r²SCAN gives Rb2U3OsO12 (rubidium uranium osmium oxide) (C2/m) a sizes of spin moments (with spin-orbit coupling, Os) of 1.20 μB.